Calculated properties

| Formula | Space group | Case | Theory | Remark | Result | measured |
|---|---|---|---|---|---|---|
| Co2B | - | (101) film, about 8 Å thick, with P for the outermost B | PBEsol | - | average DOS within approximately ±0.2 eV of the Fermi level 1.018 states/eV per atom; spin polarization P close to the Fermi level -42.57 %; largest local magnetic moment (spin contribution) 1.096 Bohr magnetons | - |
| monoclinic ordered Hf0.5Zr0.5O2(010) slab | P2_1/m, monoclinic | thickness t = 3.6 Å | PBEsol | - | conduction band minimum below the vacuum level 2.44 eV | - |
| α-yttrium trialuminide(0001) slab | - | thickness t = 6.8 Å | PBEsol | - | WF 3.70 eV | - |
| monoclinic Sn6Ge3PbSi2 | C2, monoclinic | - | r²SCAN | doubtful: it includes the strain energy of another functional's geometry | formation enthalpy 0.12 eV atom⁻¹ | - |
| orthorhombic AuAgO | Cmme, orthorhombic | neutral Ag vacancy (V_Ag), 24-atom supercell, elemental reference states | PBEsol | - | defect formation enthalpy ΔHf 0.35 eV | - |
| tetragonal ordered Rb0.5K0.5Br0.5I0.5 | P4/mmm, tetragonal | neutral I vacancy (V_I), 32-atom supercell | PBE | - | cell spin magnetic moment 1 Bohr magnetons; largest local magnetic moment (spin contribution) 0.019 Bohr magnetons | - |
| monoclinic Bi3SbSe3Te3 | Cm, monoclinic | - | PBE+D3(BJ) | - | formation enthalpy -0.28 eV atom⁻¹ | - |
| HfZrN2 | P-6m2 | - | PBEsol | - | formation enthalpy -1.93 eV atom⁻¹ | - |
| Mo2WO9 | P-3m1 | - | PET-OMAD-S (machine-learned potential) | - | V/N 13.7 Å3/atom | - |
| rhombohedral ZnScInO4(11-20) slab | R3m, rhombohedral | thickness t = 8.5 Å | PBE | - | valence band maximum below the vacuum level 5.23 eV | - |
| monoclinic PtSnTe4 | P2/m, monoclinic | - | rev-vdW-DF2 | - | lattice parameter a 5.514 Å; unit-cell parameter b 4.164 Å; lattice constant c 7.295 Å | - |
| ramsdellite MnO2 | Pnma | (100) surface, 13.6 Å film | MACE-MPA-0 (machine-learned potential) | not the ground state | E_surf 0.86 J m⁻² | - |
| tetragonal In4CuAg | I422, tetragonal | - | SevenNet-0 (machine-learned potential) | - | V/N 22.0 Å3/atom | - |
| rhombohedral ordered MgS0.25Se0.75(11-20) slab | R3m, rhombohedral | thickness t = 6.2 Å | LDA | - | valence band maximum below the vacuum level 6.14 eV | - |
| rock-salt magnesium oxide | - | - | PBE+D3 | doubtful: it includes the strain energy of another functional's geometry | formation enthalpy -2.79 eV atom⁻¹ | formation enthalpy = -601.7 kJ/mol (298.15 K, coarse-grained) |
| monoclinic Ni5Pt | C2/m, monoclinic | - | PBEsol | - | closest atom–atom distance 2.413 Å | - |
| orthorhombic HfSO5 | Pnma, orthorhombic | - | RPBE | doubtful: it includes the strain energy of another functional's geometry | formation enthalpy -2.11 eV atom⁻¹ | - |
| tetragonal Zn2TiO4 (zinc orthotitanate) | P4_322, tetragonal | neutral Ti vacancy (V_Ti), 28-atom supercell, elemental reference states | PBEsol | - | defect formation enthalpy ΔHf 13.52 eV | - |
| monoclinic ordered WS0.5Se1.5 | P2/m, monoclinic | two-dimensional (2D) nanosheet, number of layers: 1 | HSE06@PBE | - | calculated direct gap Eg,dir 2.192 eV | - |
| rhombohedral ordered In0.5Ga0.5P0.5As0.5 | R3m, rhombohedral | neutral In-on-As antisite defect (In_As), 28-atom supercell | PBE | doubtful: the moment doesn't fit the electron count, so bands are partly filled on this k-mesh | cell spin magnetic moment 0.678 Bohr magnetons; largest local magnetic moment (spin contribution) 0.085 Bohr magnetons | - |
| trigonal Al5Cu | P-3m1, trigonal | neutral Cu vacancy (V_Cu), in the aluminum-rich limit, using a cell of 48 atoms | LDA | doubtful: it includes the strain energy of another functional's geometry | defect formation enthalpy ΔHf 0.58 eV | - |
| rhombohedral GaInNAs | R3m, rhombohedral | neutral In vacancy (V_In), 28-atom supercell, elemental reference states | r²SCAN | doubtful: it includes the strain energy of another functional's geometry | defect formation enthalpy ΔHf 3.85 eV | - |
| InAlO3 | C2/m | (100) surface, 12.6 Å film | PBEsol | - | conduction band minimum below the vacuum level 4.15 eV | - |
| tetragonal ordered Mg0.5Cd0.5Se | I-42d, tetragonal | - | PBE+D3(BJ) | doubtful: it includes the strain energy of another functional's geometry | formation enthalpy -0.90 eV atom⁻¹ | - |